Simulation summary

RPBE//rev-vdW-DF2 gives the surface step WOF4* + B* → WOF3* + BF* on the (110) face of tungsten (remark: this method puts whole depositions too far uphill) a ΔE of reaction with adsorbates at infinite separation of -1.38 eV. RPBE on rescaled rev-vdW-DF2 geometries gives inward O diffusion at Ru(0001) (1.7 O atoms/nm², from its most stable site on the surface to that up to 2.15 Å deep) an Ea (overall, without ZPE) of 4.10 eV.